Calculated properties

Calculations on In5GaPSb5 (Cm, No. 8) with r2SCAN+D3(BJ) yield a calculated gap between filled and empty levels of 0.000 eV. Calculations on 1T-PtS2 with HSE06+D3(BJ) yield a bulk modulus of 66 GPa.